DFT results

r2SCAN+rVV10 on rescaled r2SCAN geometries run on Ni₃Si [#221], I interstitial (Iᵢ), most stable configuration, I chemical potential from HI (reactant) and H₂ (product) (remark: not checked against measurements; the lowest interstitial has a host atom off its site, which may take a high barrier to reach; the whole cell distorts with the interstitial, so it may depend much on the cell's size; the small cell strains the interstitial, raising its energy) finished: solution energy (without zero-point energy) = 7.86 eV, solution energy (with zero-point energy from r2SCAN) = 7.88 eV
PBEsol on r2SCAN geometries run on W [Pm-3n], Si migration by the vacancy mechanism, on W's site, paired with a vacancy of W (remark: not checked against measurements) finished: migration barrier (within the (001) plane) = 2.57 eV, upper bound on the migration barrier (in all three dimensions) = 2.73 eV, top of the highest hop in which the guest moves (above the lowest guest-vacancy pair) = 1.53 eV, solute-vacancy binding energy (positive if they attract) = 0.24 eV